With r²SCAN, we obtain for Na4BeAlSi4O12Cl (I-4) (remark: without LO-TO splitting) a highest optical phonon frequency at Γ of 1137 1/cm.
With r²SCAN, we obtain for LaScMoO6 (P312) (remark: without LO-TO splitting) a highest optical phonon frequency at Γ of 769 1/cm.
With r2SCAN+U, we obtain for CrFeF$_{5}$ (P$\bar{1}$) (remark: has imaginary modes; without LO-TO splitting) a highest optical phonon frequency at Γ of 712 1/cm.
With r2SCAN+U, we obtain for LiCoAsO4 (Pnma) (remark: without LO-TO splitting) a highest optical phonon frequency at Γ of 882 1/cm.